First-principles data

DFT (r2SCAN) predicts that an O atom (bonded to 2 In and 2 Zn; 3.58 Å from the defect) at an O vacancy holding one H (charge -1; as H on metal; the missing O was bonded to 1 Ga and 2 Zn; nearest metals Ga at 1.8 Å, Zn at 2.0 Å, Zn at 2.7 Å, Ga at 3.0 Å and Ga at 3.3 Å) in a-InGaZnO₄ (cooling rate 3 K/ps) (remark: not checked against measurements; a learned potential made the glass; metals trap two of the electrons, and in HSE06 such forms are almost never as stable as charge +1; includes a lasting rearrangement of the glass; without the cell's charged background, about 0.2 eV higher per unit of positive charge; with the core hole its sign may differ) has an O 1s binding energy shift in the initial-state approximation, relative to the O mean in the pristine film of -0.29 eV and a defect-induced initial-state shift in the O 1s binding energy of the same atom of -0.44 eV.